DFT results

We ran transition-state theory on HSE06-D3(BJ)//r²SCAN+rVV10 on the reaction O-[C4H12NSi]* + MoO2Cl2 → O-MoOCl2(O[C4H12NSi])* at a full inhibitor layer of bis(dimethylamino)dimethylsilane (bound by SiMe2(NMe2)2 + H* → SiC4H12N* + C2H7N; 1.7 per nm²) on amorphous HfO2 with 6.7×10¹⁴ OH/cm² (10 Pa gas pressure, 1.19 nm² cell) (remark: not checked against measurements; an unconfirmed saddle; one patch of a glass that a learned potential made; the product can fall back, so it assumes a further step that takes 1 s; with estimated vibrations) and found that its log10 of the net rate per site in s⁻¹, ignoring competing reactions (250 °C) is -11.5, its log10 of the net rate per site in s⁻¹, ignoring competing reactions (400 °C) is -7.3 and its log10 of the net rate per site in s⁻¹, ignoring competing reactions (550 °C) is -6.9.
We ran transition-state theory on rev-vdW-DF2//r²SCAN+rVV10 on the reaction MoCl5 → MoCl4* + Cl* at a full inhibitor layer of phenylphosphonic acid (bound by PhPO3H2 → PC6H6O3* + ½ H2; 4.5 per nm²) on pristine TiN(100) (10 Pa gas pressure, 1.78 nm² cell) (remark: not checked against measurements; a product has no bond to the surface, and might desorb; each molecule is taken to wait as the bound ion; from a constrained structure, not a true saddle; the adsorbed precursor is ionized, so this holds only at about one per cell; the product can fall back, so it assumes a further step that takes 1 s; the top may be a constrained point on the way into the layer; with estimated vibrations) and found that its log10 of the net rate per site in s⁻¹, ignoring competing reactions (250 °C) is -6.2, its log10 of the net rate per site in s⁻¹, ignoring competing reactions (400 °C) is -6.3 and its log10 of the net rate per site in s⁻¹, ignoring competing reactions (550 °C) is -7.8.
We ran transition-state theory on rev-vdW-DF2//r²SCAN+rVV10 on the reaction O-H* + Hf(MeCp)2Me(OMe) → O-Hf(MeCp)2Me* + MeOH (Hf(MeCp)2Me(OMe) = methoxo(methyl)bis(methylcyclopentadienyl)hafnium) on α-cristobalite SiO2(101) slab terminated by single silanols at a coverage of 4.9 nm⁻² (10 Pa gas pressure, 1.63 nm² cell) (remark: this method missed its lab check on sticking probabilities) and found that its log10 of the net rate per site in s⁻¹, ignoring competing reactions (150 °C) is 2.6, its log10 of the net rate per site in s⁻¹, ignoring competing reactions (250 °C) is 1.2, its log10 of the net rate per site in s⁻¹, ignoring competing reactions (350 °C) is 0.2 and its log10 of the net rate per site in s⁻¹, ignoring competing reactions (450 °C) is -0.5.
When the reaction [C4H9O3P]H* + MoO2Cl2 → [C4H9O3P]MoO2Cl* + HCl at a full inhibitor layer of butylphosphonic acid (bound by BuPO3H2 → PC4H10O3* + ½ H2; 4.8 per nm²) on bare Pt(111) (1.67 nm² cell, gas at 10 Pa) is calculated with transition-state theory on optB88-vdW//r²SCAN+rVV10 (remark: not checked against measurements; a chelated product may be lower; with estimated vibrations), the log10 of the net rate per site in s⁻¹, ignoring competing reactions (250 °C) is -2.1, the log10 of the net rate per site in s⁻¹, ignoring competing reactions (400 °C) is -1.7 and the log10 of the net rate per site in s⁻¹, ignoring competing reactions (550 °C) is -1.4.
When the reaction Ru(EtCp)2 → C14H17Ru* + H* (by C-H scission, on the surface's metal atoms; Ru(EtCp)2 = bis(ethylcyclopentadienyl)ruthenium) at a full inhibitor layer of aniline (bound by aniline → C6H6N* + ½ H2; 4.0 per nm²), less one molecule per cell, on Ru(0001), with a quarter layer of O in hcp hollows (2×2) (1.76 nm² cell, gas at 10 Pa) is calculated with transition-state theory on r²SCAN+rVV10 (remark: not checked against measurements; assumes that the H is carried off; with estimated vibrations), the log10 of the net rate per site in s⁻¹, ignoring competing reactions (150 °C) is -1.8, the log10 of the net rate per site in s⁻¹, ignoring competing reactions (250 °C) is -1.5 and the log10 of the net rate per site in s⁻¹, ignoring competing reactions (350 °C) is -1.3.
When the reaction O-H* + MoO2Cl2 → O-MoO2Cl* + HCl at a full inhibitor layer of aniline (bound by aniline + OH* → C6H6N* + H2O; 3.6 per nm²) on native cobalt oxide, modelled as wurtzite CoO(0001) with 5.7 bridging OH/nm² (10 Pa gas pressure, 1.40 nm² cell) is calculated with transition-state theory on rev-vdW-DF2//r²SCAN+rVV10 (remark: not checked against measurements; this method nearly closes the oxide's gap; with estimated vibrations), the log10 of the net rate per site in s⁻¹, ignoring competing reactions (250 °C) is 4.2, the log10 of the net rate per site in s⁻¹, ignoring competing reactions (400 °C) is 4.2 and the log10 of the net rate per site in s⁻¹, ignoring competing reactions (550 °C) is 4.1.
When the reaction Ru(EtCp)(dmpd) → C14H19Ru* + H* (by C-H scission; Ru(EtCp)(dmpd) = (2,4-dimethylpentadienyl)(ethylcyclopentadienyl)ruthenium) on clean (001) surface of C54-TiSi2 (10 Pa gas pressure, 1.57 nm² cell) is calculated with transition-state theory on rev-vdW-DF2//r²SCAN+rVV10 (remark: this method missed its lab check on sticking probabilities; a higher saddle may lie on the way; its electronic state is in doubt; other bonds change too; the adsorbed molecule has a nearly broken bond; the slab has a lower form; with estimated vibrations), the log10 of the net rate per site in s⁻¹, ignoring competing reactions (150 °C) is 4.1, the log10 of the net rate per site in s⁻¹, ignoring competing reactions (250 °C) is 4.1, the log10 of the net rate per site in s⁻¹, ignoring competing reactions (350 °C) is 4.1 and the log10 of the net rate per site in s⁻¹, ignoring competing reactions (450 °C) is 4.1.
We ran transition-state theory on HSE06-D3(BJ)//r²SCAN+rVV10 on the reaction Si-H* + MoCl5 → Si-Cl* + MoHCl4 on Si(100)-(2×1), with one OH and one H on each dimer, and every OH on the same side of the row (1.18 nm² cell, gas at 10 Pa) (remark: r2SCAN+rVV10 missed its lab check on sticking probabilities; a lower path may exist; a lower, reacted state exists; includes a surface proton's move; with estimated vibrations) and found that its log10 of the net rate per site in s⁻¹, ignoring competing reactions (150 °C) is -0.4, its log10 of the net rate per site in s⁻¹, ignoring competing reactions (250 °C) is 2.5, its log10 of the net rate per site in s⁻¹, ignoring competing reactions (350 °C) is 3.6 and its log10 of the net rate per site in s⁻¹, ignoring competing reactions (450 °C) is 3.2.
We ran transition-state theory on r²SCAN+rVV10 on the reaction Ru(tmm)(CO)3 → Ru(tmm)(CO)2* + CO (Ru(tmm)(CO)3 = tricarbonyl(trimethylenemethane)ruthenium) at a full inhibitor layer of bis(dimethylamino)dimethylsilane (bound by SiMe2(NMe2)2 + H* → SiC4H12N* + C2H7N; 2.0 per nm²), less one molecule per cell, on amorphous MoO3 with 4.1 OH per nm² (a model of molybdenum's native oxide) (1.46 nm² cell, gas at 10 Pa) (remark: not checked against measurements; an unconfirmed saddle; one patch of a glass that a learned potential made; with estimated vibrations) and found that its log10 of the net rate per site in s⁻¹, ignoring competing reactions (150 °C) is -12.2, its log10 of the net rate per site in s⁻¹, ignoring competing reactions (250 °C) is -9.8 and its log10 of the net rate per site in s⁻¹, ignoring competing reactions (350 °C) is -8.2.
When the reaction O-H* + MoCl5 → O-MoCl4* + HCl at a full inhibitor layer of FC6H4NH2 (bound by FC6H4NH2 + OH* → C6H5NF* + H2O; 3.6 per nm²) on amorphous Al2O3 with 7.2×10¹⁴ OH/cm² (10 Pa gas pressure, 1.11 nm² cell) is calculated with transition-state theory on HSE06-D3(BJ)//r²SCAN+rVV10 (remark: not checked against measurements; from a constrained structure, not a true saddle; one patch of a glass that a learned potential made; the adsorbed precursor is ionized, so this holds only at about one per cell; the slab has a lower form; with estimated vibrations), the log10 of the net rate per site in s⁻¹, ignoring competing reactions (250 °C) is -10.6, the log10 of the net rate per site in s⁻¹, ignoring competing reactions (400 °C) is -8.7 and the log10 of the net rate per site in s⁻¹, ignoring competing reactions (550 °C) is -7.5.
When the reaction Hf(NMe2)4 → C8H23HfN4* + H* (by C-H scission; Hf(NMe2)4 = tetrakis(dimethylamido)hafnium) at a full inhibitor layer of (dimethylamino)trimethylsilane (bound by SiMe3(NMe2) → SiC5H14N* + H*; 2.7 per nm²) on bare CoSi2(111), ending in a Si-Co-Si trilayer (1.10 nm² cell, gas at 10 Pa) is calculated with transition-state theory on r²SCAN+rVV10 (remark: not checked against measurements; from a constrained structure, not a true saddle; the final products' energy is unknown; with estimated vibrations), the log10 of the net rate per site in s⁻¹, ignoring competing reactions (150 °C) is -46.8, the log10 of the net rate per site in s⁻¹, ignoring competing reactions (250 °C) is -39.6 and the log10 of the net rate per site in s⁻¹, ignoring competing reactions (350 °C) is -34.6.
We ran transition-state theory on HSE06-D3(BJ)//r²SCAN+rVV10 on the reaction Ge-H* + MoO2Cl2 → Ge-Cl* + MoHO2Cl on Si0.5Ge0.5(100)-(2×1):H (1 H per dimer atom) (10 Pa gas pressure, 1.22 nm² cell) (remark: r2SCAN+rVV10 missed its lab check on sticking probabilities; one random arrangement of the alloy) and found that its log10 of the net rate per site in s⁻¹, ignoring competing reactions (150 °C) is -3.4, its log10 of the net rate per site in s⁻¹, ignoring competing reactions (250 °C) is -2.8, its log10 of the net rate per site in s⁻¹, ignoring competing reactions (350 °C) is -2.4 and its log10 of the net rate per site in s⁻¹, ignoring competing reactions (450 °C) is -2.1.
When the reaction Mo(cht)(CO)3 → Mo(cht)(CO)2* + CO* (Mo(cht)(CO)3 = tricarbonyl(cycloheptatriene)molybdenum) at a full inhibitor layer of acetic acid (bound by AcOH → C2H3O* + O* + ½ H2; 3.9 per nm²), less one molecule per cell, on pristine Mo(110) (10 Pa gas pressure, 1.54 nm² cell) is calculated with transition-state theory on rev-vdW-DF2//r²SCAN+rVV10 (remark: not checked against measurements; a higher saddle may lie on the way; the product can fall back, so it assumes a further step that takes 1 s; with estimated vibrations), the log10 of the net rate per site in s⁻¹, ignoring competing reactions (150 °C) is 0.6, the log10 of the net rate per site in s⁻¹, ignoring competing reactions (250 °C) is -1.3 and the log10 of the net rate per site in s⁻¹, ignoring competing reactions (350 °C) is -3.8.
When the reaction O-H* + Ru(EtCp)(dmpd) → O-Ru(dmpd)* + EtCpH (Ru(EtCp)(dmpd) = (2,4-dimethylpentadienyl)(ethylcyclopentadienyl)ruthenium) on β-phase Si3N4(0001) covered by 6.0 OH and 6.0 NH per nm² (10 Pa gas pressure, 1.50 nm² cell) is calculated with transition-state theory on rev-vdW-DF2//r²SCAN+rVV10 (remark: this method missed its lab check on sticking probabilities; the slab has a lower form), the log10 of the net rate per site in s⁻¹, ignoring competing reactions (150 °C) is -13.0, the log10 of the net rate per site in s⁻¹, ignoring competing reactions (250 °C) is -9.6, the log10 of the net rate per site in s⁻¹, ignoring competing reactions (350 °C) is -7.7 and the log10 of the net rate per site in s⁻¹, ignoring competing reactions (450 °C) is -6.7.
We ran transition-state theory on r²SCAN+rVV10 on the reaction TiI4 → TiI3* + I* on pristine Cu(111) (10 Pa gas pressure, 0.88 nm² cell) (remark: this method missed its lab check on sticking probabilities; the product can fall back, so it assumes a further step that takes 1 s) and found that its log10 of the net rate per site in s⁻¹, ignoring competing reactions (150 °C) is -1.7, its log10 of the net rate per site in s⁻¹, ignoring competing reactions (250 °C) is -1.3, its log10 of the net rate per site in s⁻¹, ignoring competing reactions (350 °C) is -1.1 and its log10 of the net rate per site in s⁻¹, ignoring competing reactions (450 °C) is -0.9.
We ran transition-state theory on r²SCAN+rVV10 on the reaction [C5H7O2]* + Mo(C6H6)2 → [C5H7O2]Mo(C6H6)* + C6H6 at a full inhibitor layer of acetylacetone (enol) (bound by Hacac → C5H7O2* + ½ H2; 2.7 per nm²) on pristine W(110) (10 Pa gas pressure, 1.48 nm² cell) (remark: not checked against measurements; a spectator ligand has slipped on or left its metal; a structure isn't fully relaxed; from a constrained structure, not a true saddle; with estimated vibrations) and found that its log10 of the net rate per site in s⁻¹, ignoring competing reactions (150 °C) is -16.9, its log10 of the net rate per site in s⁻¹, ignoring competing reactions (250 °C) is -13.8 and its log10 of the net rate per site in s⁻¹, ignoring competing reactions (350 °C) is -11.6.